1. Mg2Ge2As3P [C2]: r2SCAN+rVV10 energy of the cheapest swap of two unlike atoms 1.23 eV